First-principles data

We ran PBEsol on LaAg5 [No. 191] and found that its C33 is 151.2 GPa, its C44 is 26.60 GPa, its Drude ħω_p (rms average over x, y and z) is 4.688 eV, its basal-plane Drude plasma energy ħω_p is 3.537 eV, its intraband plasma energy for polarisation parallel to the c axis is 6.397 eV and its ⟨ρλ⟩ (orientational average) is 14.37 10⁻¹⁶ Ω m².

We ran PBEsol on Ti6ZnAs2 [No. 189] and found that its C33 is 197.0 GPa, its C44 is 92.84 GPa, its Poisson's ratio (Voigt–Reuss–Hill average) is 0.267, its longitudinal sound velocity v_l (polycrystalline) is 6.470 km s⁻¹, its transverse elastic wave velocity in the polycrystal is 3.651 km s⁻¹ and its Debye temperature Θ_D from the average sound velocity is 483.4 K.

We ran HSE12 on Hf2CSi [No. 194] and found that its C33 is 331.3 GPa, its C44 is 132.9 GPa, its Poisson's ratio (Voigt–Reuss–Hill average) is 0.220, its longitudinal sound velocity v_l (polycrystalline) is 5.603 km s⁻¹, its transverse elastic wave velocity in the polycrystal is 3.357 km s⁻¹ and its Debye temperature Θ_D from the average sound velocity is 444.3 K.

We ran PBEsol on ordered Sn0.2Ge0.4Si0.4 [No. 160] and found that its C33 is 145.5 GPa, its C44 is 40.46 GPa, its Poisson's ratio (Voigt–Reuss–Hill average) is 0.233, its empirically predicted hardness H_V is 6.683 GPa, its longitudinal sound velocity v_l (polycrystalline) is 5.338 km s⁻¹ and its transverse elastic wave velocity in the polycrystal is 3.150 km s⁻¹.

We ran PBEsol on Sn5Ge4Pb3 [No. 156] and found that its C33 is 83.32 GPa, its C44 is 17.63 GPa, its Poisson's ratio (Voigt–Reuss–Hill average) is 0.294, its longitudinal sound velocity v_l (polycrystalline) is 3.293 km s⁻¹, its transverse elastic wave velocity in the polycrystal is 1.780 km s⁻¹ and its Debye temperature Θ_D from the average sound velocity is 186.1 K.

When ZnGa2ZrN4 [No. 82] is calculated with PBEsol0, the C33 is 218.0 GPa, the C44 is 102.6 GPa, the Poisson's ratio (Voigt–Reuss–Hill average) is 0.331, the longitudinal sound velocity v_l (polycrystalline) is 6.807 km s⁻¹, the transverse elastic wave velocity in the polycrystal is 3.421 km s⁻¹ and the Debye temperature Θ_D from the average sound velocity is 496.1 K.

When WCo3Si4 [No. 146] is calculated with HSE06, the C33 is 404.9 GPa, the C44 is 100.3 GPa, the Poisson's ratio (Voigt–Reuss–Hill average) is 0.285, the longitudinal sound velocity v_l (polycrystalline) is 6.598 km s⁻¹, the transverse elastic wave velocity in the polycrystal is 3.616 km s⁻¹ and the Debye temperature Θ_D from the average sound velocity is 527.6 K.

When LaRuIrGa2 [No. 119] is calculated with PBEsol, the C33 is 176.9 GPa, the C44 is 31.92 GPa, the Drude ħω_p (rms average over x, y and z) is 2.902 eV, the basal-plane Drude plasma energy ħω_p is 2.785 eV, the intraband plasma energy for polarisation parallel to the c axis is 3.123 eV and the ⟨ρλ⟩ (orientational average) is 23.74 10⁻¹⁶ Ω m².

We ran PBEsol on ordered Mg0.5Zn0.5Se [No. 166] and found that its C33 is 133.3 GPa, its C44 is 33.57 GPa, its Poisson's ratio (Voigt–Reuss–Hill average) is 0.291, its longitudinal sound velocity v_l (polycrystalline) is 4.755 km s⁻¹, its transverse elastic wave velocity in the polycrystal is 2.580 km s⁻¹ and its Debye temperature Θ_D from the average sound velocity is 319.6 K.

When Zr8Co2NiPt [No. 89] is calculated with HSE06, the C33 is 146.8 GPa, the C44 is 28.70 GPa, the Poisson's ratio (Voigt–Reuss–Hill average) is 0.432, the longitudinal sound velocity v_l (polycrystalline) is 4.152 km s⁻¹, the transverse elastic wave velocity in the polycrystal is 1.433 km s⁻¹ and the Debye temperature Θ_D from the average sound velocity is 182.6 K.

We ran LDA on WNi3Mg2 [P4/mmm] and found that its C33 is 184.5 GPa, its C44 is 103.6 GPa, its Poisson's ratio (Voigt–Reuss–Hill average) is 0.284, its longitudinal sound velocity v_l (polycrystalline) is 5.316 km s⁻¹, its transverse elastic wave velocity in the polycrystal is 2.921 km s⁻¹ and its Debye temperature Θ_D from the average sound velocity is 413.4 K.

We ran HSEsol on NbTi2AlB [P4/mmm] and found that its C33 is 385.1 GPa, its C44 is 81.32 GPa, its Poisson's ratio (Voigt–Reuss–Hill average) is 0.229, its longitudinal sound velocity v_l (polycrystalline) is 7.912 km s⁻¹, its transverse elastic wave velocity in the polycrystal is 4.690 km s⁻¹ and its Debye temperature Θ_D from the average sound velocity is 623.8 K.

When Sc2Pd3Pt [No. 166] is calculated with HSE06, the C33 is 267.5 GPa, the C44 is 52.77 GPa, the Poisson's ratio (Voigt–Reuss–Hill average) is 0.340, the longitudinal sound velocity v_l (polycrystalline) is 4.870 km s⁻¹, the transverse elastic wave velocity in the polycrystal is 2.397 km s⁻¹ and the Debye temperature Θ_D from the average sound velocity is 310.5 K.

We ran PBEsol on NiAgIn4 [No. 123] and found that its C33 is 99.39 GPa, its C44 is 28.96 GPa, its Drude ħω_p (rms average over x, y and z) is 6.939 eV, its basal-plane Drude plasma energy ħω_p is 7.210 eV, its intraband plasma energy for polarisation parallel to the c axis is 6.362 eV and its ⟨ρλ⟩ (orientational average) is 10.87 10⁻¹⁶ Ω m².

We ran r2SCAN on ordered Hf0.5Ti0.5B2 [No. 191] and found that its C33 is 464.9 GPa, its C44 is 265.8 GPa, its Poisson's ratio (Voigt–Reuss–Hill average) is 0.124, its longitudinal sound velocity v_l (polycrystalline) is 8.649 km s⁻¹, its transverse elastic wave velocity in the polycrystal is 5.665 km s⁻¹ and its Debye temperature Θ_D from the average sound velocity is 881.8 K.

We ran PBEsol on Zr5TiN6 [P-3m1] and found that its C33 is 445.6 GPa, its C44 is 205.1 GPa, its Poisson's ratio (Voigt–Reuss–Hill average) is 0.245, its longitudinal sound velocity v_l (polycrystalline) is 8.305 km s⁻¹, its transverse elastic wave velocity in the polycrystal is 4.826 km s⁻¹ and its Debye temperature Θ_D from the average sound velocity is 708.6 K.

When ZrW3Ge2 [No. 107] is calculated with PBEsol, the C33 is 346.2 GPa, the C44 is 40.57 GPa, the Drude ħω_p (rms average over x, y and z) is 2.545 eV, the basal-plane Drude plasma energy ħω_p is 2.767 eV, the intraband plasma energy for polarisation parallel to the c axis is 2.027 eV and the ⟨ρλ⟩ (orientational average) is 30.21 10⁻¹⁶ Ω m².

We ran PBEsol on TiRu4Al3 [No. 123] and found that its C33 is 354.3 GPa, its C44 is 115.0 GPa, its Poisson's ratio (Voigt–Reuss–Hill average) is 0.290, its longitudinal sound velocity v_l (polycrystalline) is 6.702 km s⁻¹, its transverse elastic wave velocity in the polycrystal is 3.643 km s⁻¹ and its Debye temperature Θ_D from the average sound velocity is 509.2 K.

When Zr3Ti3Sn2Si [No. 189] is calculated with PBEsol, the C33 is 162.3 GPa, the C44 is 91.84 GPa, the Poisson's ratio (Voigt–Reuss–Hill average) is 0.265, the longitudinal sound velocity v_l (polycrystalline) is 5.777 km s⁻¹, the transverse elastic wave velocity in the polycrystal is 3.267 km s⁻¹ and the Debye temperature Θ_D from the average sound velocity is 403.5 K.

When SrNiSn2Ge [I4mm] is calculated with PBEsol, the C33 is 118.5 GPa, the C44 is 36.92 GPa, the Drude ħω_p (rms average over x, y and z) is 4.027 eV, the basal-plane Drude plasma energy ħω_p is 4.169 eV, the intraband plasma energy for polarisation parallel to the c axis is 3.728 eV and the ⟨ρλ⟩ (orientational average) is 21.00 10⁻¹⁶ Ω m².

We ran PBEsol on Zr2WMo3N6 [P312] and found that its C33 is 765.3 GPa, its C44 is 262.1 GPa, its Poisson's ratio (Voigt–Reuss–Hill average) is 0.241, its longitudinal sound velocity v_l (polycrystalline) is 7.921 km s⁻¹, its transverse elastic wave velocity in the polycrystal is 4.627 km s⁻¹ and its Debye temperature Θ_D from the average sound velocity is 698.3 K.

We ran PBEsol on CaYSb [No. 129] and found that its C33 is 106.0 GPa, its C44 is 27.66 GPa, its Drude ħω_p (rms average over x, y and z) is 1.877 eV, its basal-plane Drude plasma energy ħω_p is 1.927 eV, its ⟨ρλ⟩ (orientational average) is 31.02 10⁻¹⁶ Ω m² and its in-plane ρ_0 × λ (⊥ c) is 29.28 10⁻¹⁶ Ω m².

When ZrAuIn [P63/mmc] is calculated with PBEsol, the C33 is 206.0 GPa, the C44 is 27.17 GPa, the Drude ħω_p (rms average over x, y and z) is 3.658 eV, the basal-plane Drude plasma energy ħω_p is 3.722 eV, the intraband plasma energy for polarisation parallel to the c axis is 3.525 eV and the ⟨ρλ⟩ (orientational average) is 21.40 10⁻¹⁶ Ω m².

We ran LDA on Ca2CdI6 [No. 162] and found that its C33 is 21.98 GPa, its C44 is 5.69 GPa and its Poisson's ratio (Voigt–Reuss–Hill average) is 0.285.